Simulation summary

one V atom on suspended single-layer 1H-NbS₂ with two vertically aligned S vacancies, one per face by rev-vdW-DF2 (remark: not checked against measurements; a lower state that displaces an atom of the sheet isn't counted; a site away from the opening is lower) → penetration barrier through the sheet from the most stable site 2.00 eV
gaseous Hf(EtCp)(NMe2)3, name: tris(dimethylamido)(ethylcyclopentadienyl)hafnium by ωB97X-D3(BJ) → Hf partial atomic charge (Hirshfeld) 0.62 e, net Hirshfeld charge on the ethylcyclopentadienyl (EtCp) ligand -0.05 e, minimum q_Hirshfeld among the NMe₂ ligands -0.21 e, max q_Hirshfeld(NMe2 ligand) -0.18 e
gaseous MoO(NMe2), name: (dimethylamido)oxomolybdenum by ωB97M-V without VV10//ωB97X-D3(BJ) → dipole moment μ 4.28 D
Cu₂O (space group Pn-3m, cubic), tin-on-copper substitution (Sn_{Cu}) by DFT-r2SCAN → QTAIM charge of the Sn atom with the defect in the +1 charge state 0.91 e, QTAIM charge of the Sn atom with the defect in the 0 charge state 0.67 e, QTAIM charge of the Sn atom with the defect in the -1 charge state 0.75 e
clean β-Si₃N₄(0001) slab, Cl atom (bonded to Si) of intact adsorbed SiCl4, surface coverage 0.67 nm⁻² by r²SCAN ΔSCF on r²SCAN+rVV10 geometries (remark: not checked against measurements; the surface is metastable, as it has a lower form; at best metastable, as a reacted form is lower) → Cl 2p3/2 CLS in the initial-state approximation, relative to Cl bonded to Si in isolated SiCl₄ molecules 0.63 eV
aqueous equilibrium [CeCl(H2O)7]²⁺ + Cl⁻ ⇌ [CeCl2(H2O)7]⁺ by ωB97M-V/SMD//B3LYP-D4 with no outer waters (remark: this method missed its lab check; the method's mean absolute error on like measurements is 8.1 log units) → decadic logarithm of the complexation constant at 25 °C 4.1, standard Gibbs free energy change for the reaction at 25 °C -23.5 kJ mol⁻¹
the reaction WO2I2* → WOI2* + O* on Si-terminated tetragonal WSi2(112) by harmonic transition-state theory on optB88-vdW//rev-vdW-DF2 (remark: the same calculation in rev-vdW-DF2 missed its lab check on barriers; the surface itself rearranges; an earlier saddle may be higher; no saddle was found on the path) → log₁₀ of the forward rate constant k_f (s⁻¹) at 200 °C 8.6, log₁₀ of the forward rate constant k_f (s⁻¹) at 300 °C 9.5, log₁₀ of the forward rate constant k_f (s⁻¹) at 400 °C 10.1, 300 °C reverse rate constant per site at unit coverages, log10(k/s⁻¹) 8.1, log10 of the reaction probability per incident gas molecule at 300 °C 0.0
HCOOH* → HCOO* + H* on Cp-precovered Mo(110) (2.3 Cp/nm²), surface cell area 1.75 nm² by optB88-vdW//rev-vdW-DF2 (remark: the same calculation in rev-vdW-DF2 missed its lab check on clean surfaces' barriers; any barrier to entering the layer is left out) → TS energy vs. gas-phase reactant -1.12 eV